DFT results

MgMn2O4 (I41/a)
functional: r²SCAN+U
K/μ: 2.67
longitudinal acoustic velocity: 7.45 km s⁻¹
transverse elastic wave velocity v_t: 3.72 km s⁻¹
Debye velocity: 4.17 km s⁻¹
θ_D: 562 K
κ_L,min: 1.7 W m-1 K-1

C14H10HgN6S2 (C2/c)
functional: HSE06
calculated minimum vertical gap between the valence and conduction bands: 3.22 eV
calculated energy gap including spin-orbit interaction: 3.17 eV
calculated minimum direct band gap with spin-orbit coupling: 3.21 eV

MnCaSiO4 (Cmcm)
functional: r²SCAN+U shifted to the HSE06 gap
refractive index n_a at 589 nm: 1.75
index of refraction along b at a wavelength of 589 nm: 1.79
refractive index n in the crystallographic c direction at λ = 589 nm: 1.77
expt.: MnCaSiO4 (glaucochroite, olivine type, Pnma): refractive index = 1.723 (at 589 nm, middle principal value, synthetic)

CrNdGe3 (P63/mmc)
functional: r2SCAN
(ρλ)_max (worst transport axis): 110 ×10⁻¹⁶ Ω m²

Hf2RhGe (P21/m)
functional: r2SCAN
D(E_F) with spin-orbit interaction: 0.74 per eV per atom

HfCuLiSeS2 (Cmcm)
functional: r²SCAN shifted to the HSE06 gap
refractive index n (λ → ∞): 2.86
high-frequency dielectric constant ε_∞: 8.19
refractive index at 589 nm: 3.18
long-wavelength refractive-index anisotropy: 0.397
optical anisotropy Δn (589 nm): 0.639
direct absorption onset at α = 1 μm⁻¹: 1.14 eV

Co4MnTa (F-43m)
functional: r2SCAN
shortest Co–Co bond length: 2.35 Å
shortest Mn–Co distance: 2.76 Å
shortest Ta–Co distance: 2.76 Å

NaCoC2O6 (R-3)
functional: r²SCAN+U
electron density-of-states effective mass: 24 mₑ
CB effective density of states at 300 K: 2.9e+21 cm^-3
energy separation to the next conduction band: 0.00 eV
spin splitting between the conduction band edges: 0.00 eV
effective hole mass: 5.6 mₑ
hole density-of-states effective mass: 9.5 mₑ

CaNiSi (P213)
functional: r2SCAN
Fermi-level density of states: 0.20 per eV per atom

In2Rh3Mn (P-3m1)
functional: r2SCAN
shear modulus μ: 79.2 GPa
Young modulus: 206 GPa
Poisson ratio (ν): 0.30
calculated density: 10.5 g/cc
modulus of hydrostatic compression: 173 GPa
universal anisotropic index: 0.34

AgCu2Y2 (Cmmm)
functional: r2SCAN
calculated E_gap: 0.00 eV

Y3AlSi3 (Cmcm)
functional: r2SCAN
Y 4d orbital occupancy per atom: 2.2
centroid of the occupied Y 4d PDOS (E_F = 0): -2.07 eV
Al 3p orbital occupancy per atom: 2.2
centroid of the occupied Al 3p PDOS (E_F = 0): -3.36 eV
Si 3p orbital occupancy per atom: 3.0
centroid of the occupied Si 3p PDOS (E_F = 0): -3.00 eV

Mg3RhPt2In3 (P-62m)
functional: r2SCAN
shortest Rh–In distance: 2.68 Å
shortest Pt–In distance: 2.74 Å
shortest Mg–Pt distance: 2.88 Å

Rh7ScCa2As3 (I-4m2)
functional: r2SCAN
interband ε_2 at 3 eV: 11
interband ε_2 at 5 eV: 6.1

FeKSe2 (C2/c)
functional: r²SCAN + spin-orbit coupling
magnetocrystalline anisotropy K: 0.097 MJ/m³
anisotropy energy E_ani: 0.065 meV per magnetic atom

Ta2Ba3Se8 (P2)
functional: r²SCAN+rVV10 shifted to the HSE06 gap
refractive index at 589 nm normal to the ab plane: 3.70
index of refraction along b at a wavelength of 589 nm: 3.87
refractive index n_a at 589 nm: 4.23

C22H20CdN6O10 (P-1)
functional: r²SCAN+rVV10
E above hull: 179 meV/atom
cohesive energy: 5.08 eV/atom
calculated density: 1.91 g/cc

Al16Fe3La4 (P4/mmm)
functional: r2SCAN
shortest Fe–Al distance: 2.48 Å
shortest Al–Al bond length: 2.60 Å
shortest La–Al distance: 3.11 Å

Y2Zr3Ga4 (P21/c)
functional: r2SCAN
atomic volume: 21.7 Å³/atom

RuMnMg2As2 (Ibam)
functional: r2SCAN
atomic volume: 17.0 Å³/atom

BiLi2RbCl6 (R-3)
functional: r²SCAN+rVV10
energy separation between the two highest valence bands: 0.68 eV

Cu2RbCsS2 (P21/m)
functional: r²SCAN+rVV10
band gap pressure coefficient: -70.5 meV/GPa
calculated slope of E_g versus the natural logarithm of volume: 1.38 eV
calculated hydrostatic deformation potential of the lowest direct gap (dE/d ln V): 1.38 eV
modulus of hydrostatic compression: 19.5 GPa

Sn2Y3La2 (C2/m)
functional: r2SCAN
magnetic moment per atom: 0.00 μ_B/atom

C4H4N4Cl2 (P21/c)
functional: r²SCAN+rVV10 shifted to the HSE06 gap
n(589 nm) at 10° from the a axis: 1.72
index of refraction at 589 nm for light polarized 33° from the c-axis: 2.00
index of refraction along b at a wavelength of 589 nm: 2.31